First-principles data

dinickel germanide (Ni2Ge) in P-62m; r²SCAN; energy of formation: -0.26 eV/atom; vs lab value: Ni2Ge (Pnma): formation enthalpy = -110.1 kJ/mol
TiTaO4 in F222; r2SCAN+U; energy of formation: -3.18 eV/atom
Li2TiMoO6 in R3; r2SCAN+U; energy of formation: -2.51 eV/atom
Cr2GaB in P63/mmc; PBEsol; energy of formation: -0.12 eV/atom
half-Heusler TiFeSb; r²SCAN; energy of formation: -0.36 eV/atom
Hf2Nb9Tc in Pmm2; r²SCAN; energy of formation: -0.07 eV/atom
XeF2 in I4/mmm; r2SCAN+D4; energy of formation: -0.66 eV/atom; vs lab value: formation enthalpy = -163 kJ/mol (solid, 298 K)
CeFe4Sb12 skutterudite; r²SCAN; energy of formation: -0.12 eV/atom
NdScTe6 in C2/m; r2SCAN+rVV10; energy of formation: -0.99 eV/atom
SrSn2O5 in Cmcm; HSE06; energy of formation: -1.96 eV/atom
CaGe3Se4 in R3; B3LYP; energy of formation: -0.74 eV/atom
Ag2GeTeSe2 in Cmc21; r²SCAN; energy of formation: -0.18 eV/atom